DFT results

crystal & space group & system & functional & theoretical VBM–CBM gap [eV] \\
\hline
Cs2AuCl & Cmcm & +2.4% biaxial strain in the (001) plane & WC & 0.64 \\